Rb3PbMn2F9 (space group P4/mmm); PBE+U; calculated band gap on the k-point mesh, which may exceed the true gap (0 if below 0.1 eV) 2.78 eV
Fe2Pb3O8 (space group C2); r2SCAN; calculated band gap on the k-point mesh, which may exceed the true gap (0 if below 0.1 eV) 0.00 eV
Bi3VNbO9 (space group P21); PBE+U; calculated band gap on the k-point mesh, which may exceed the true gap (0 if below 0.1 eV) 1.66 eV
NaFeTi2F11 (space group C2/m); PBE+U; calculated band gap on the k-point mesh, which may exceed the true gap (0 if below 0.1 eV) 1.71 eV
Lu12MnFe2Pb2 (space group I4/mmm); PBE; calculated band gap on the k-point mesh, which may exceed the true gap (0 if below 0.1 eV) 0.00 eV
GdEr3S5Se (space group P21/m); PBE+U (remark: 4f levels left out); calculated band gap on the k-point mesh, which may exceed the true gap (0 if below 0.1 eV) 0.98 eV
SrCrSi2O7 (space group Cmcm); PBE+U; calculated band gap on the k-point mesh, which may exceed the true gap (0 if below 0.1 eV) 0.94 eV
MnCoAs (space group Pnma); PBE; calculated band gap on the k-point mesh, which may exceed the true gap (0 if below 0.1 eV) 0.00 eV
K3MnSn2O7 (space group C2/c); r2SCAN; calculated band gap on the k-point mesh, which may exceed the true gap (0 if below 0.1 eV) 1.74 eV
Ba3CoVO7 (space group Aea2); PBE+U; calculated band gap on the k-point mesh, which may exceed the true gap (0 if below 0.1 eV) 0.00 eV
Lu3NiO6 (space group Cmc21); PBE+U; calculated band gap on the k-point mesh, which may exceed the true gap (0 if below 0.1 eV) 1.54 eV
Eu3NbB7 (space group Cmcm); PBE+U; calculated band gap on the k-point mesh, which may exceed the true gap (0 if below 0.1 eV) 0.00 eV